First-principles data

Q: What does r2SCAN give for CoNi2Ga6 in P-3m1, no. 164?
A: The average volume per atom is 14.8 Å³/atom.

Task: estimate the PBEsol result for an aluminum dopant on a tungsten site in HfWSi in Pnma, no. 62 (1 in 8).
Answer: DOS near EF (about ±0.4 eV) 0.388 states/eV per atom

Task: estimate the OFR2 result for a cobalt dopant on a nickel site in Ta5Ni4P4 in P-1, no. 2 (1 in 8).
Answer: DOS near EF (about ±0.4 eV) 0.449 states/eV per atom

Task: estimate the HSE06 result for the SrSeO3(100) surface in Pnma, no. 62 (6.2 Å film).
Answer: calculated band gap 5.67 eV

Q: What does HSE06 give for the GdScO3(010) surface in P21/m, no. 11 (7.7 Å film)?
A: The IP is 5.64 eV.

Q: What does r²SCAN+SOC give for a neutral native phosphorus interstitial in Zr2Cu2P3 in P-1, no. 2 (28-atom cell)?
A: The DOS near EF (about ±0.4 eV) is 0.325 states/eV per atom.

Q: What does MVS give for MnNiF6 in R-3?
A: The calculated maximum bandgap in the neighbourhood of the Fermi energy is 1.064 eV and the calculated highest occupied to lowest unoccupied eigenvalue gap is 1.064 eV.

Task: estimate the HSE06 result for ordered Ba0.5Sr0.5NiO3 in P-6m2, no. 187.
Answer: mass density 5.787 g cm⁻³, mean distance to the closest neighbouring atom 2.034 Å, a 5.527 Å, c 4.755 Å, average distance d_avg from Ba to the 12 nearest atoms 2.868 Å and average distance d_avg from Sr to the 12 nearest atoms 2.866 Å

Q: What does LDA give for a neutral hydrogen monovacancy in BaP2O4H4 in Ccce, no. 68 (44-atom cell, from the pure elements) (remark: doubtful: it includes the strain energy of another functional's geometry)?
A: The formation energy E_f is 1.70 eV.

Task: estimate the PBEsol+D3(BJ) result for an antimony dopant on a tellurium site in Li2BaSiTe4 in I-42m, no. 121 (1 in 16).
Answer: net spin magnetization integrated over the cell 0.949 μB and max. atomic spin moment ms 0.214 μB

Q: What does PBEsol give for Ti2TaMo6 in C2/m, no. 12?
A: The wavenumber of the lowest-lying optical phonon at the Brillouin zone centre (negative if imaginary) is 116.3 1/cm.

Task: estimate the LDA result for the (010) surface of Ga3NPSb in Cm (7.5 Å film).
Answer: IP 5.21 eV

Q: What does PBEsol give for ordered BaCaSnAs1.5P0.5 in Cm, no. 8?
A: The average volume per atom is 28.9 Å³/atom.

Task: estimate the r2SCAN result for Co16Ni2P9 in Cm, no. 8 (close pair).
Answer: a 8.782 Å, unit-cell parameter b 9.968 Å, c 6.614 Å and minimum Ni–Ni separation 2.505 Å

Q: What does HSE06 give for the (100) surface of Sr2In2Al in C2/m (10.4 Å film)?
A: The vacuum work function is 3.06 eV.

Task: estimate the OFR2 result for Sc4InN3 in P63/mmc, no. 194.
Answer: DOS near EF (about ±0.4 eV) 0.256 states/eV per atom

Q: What does HSE06 give for the ordered Ga0.2Al0.8P0.8As0.2(010) surface in Cm, no. 8 (5.8 Å film)?
A: The calculated band gap is 1.10 eV.

Task: estimate the r2SCAN result for a neutral yttrium monovacancy in Y2MnNiO6 in C2/m, no. 12 (40-atom cell, from the pure elements).
Answer: formation energy E_f 11.19 eV

Task: estimate the HSE06 result for the ZrPd5Ag2(100) surface in I4/mmm, no. 139 (10.1 Å film).
Answer: DOS near EF (about ±0.2 eV) 0.185 states/eV per atom

Q: What does PBEsol give for epsilon-Fe5Al8?
A: The DOS near EF (about ±0.4 eV) is 0.545 states/eV per atom, the electron spin polarization in an energy window around EF is -50.49 % and the max. atomic spin moment ms is 1.797 μB.

Task: estimate the SevenNet-l3i5 (machine-learned potential) result for the neutral hydrogen interstitial in In6N5As in Cm, no. 8 (36-atom cell, from the pure elements).
Answer: formation energy E_f -0.01 eV

Q: What does PET-OMat-S+D3(BJ) (machine-learned potential) give for the chalcopyrite ZnSnN2(110) surface (10.0 Å film)?
A: The γ_surf is 1.81 J m⁻².

Task: estimate the r²SCAN+SOC result for the WMo2Al8(100) surface in C2/m, no. 12 (4.5 Å film) (remark: doubtful: it includes the strain energy of another functional's geometry).
Answer: γ_surf 2.24 J m⁻²

Q: What does PBEsol give for AlSnO3 in P-31m, no. 162?
A: The formation energy from the elements is -2.23 eV per atom.